Simulation summary

## monoclinic lanthanum vanadate
revPBE results
remark: the highest polar mode's
ν_TO(Γ): 838 1/cm

## NdVO4 (I41/amd)
DFT (LDA) results
remark: the highest polar mode's
ν_TO(Γ): 829 1/cm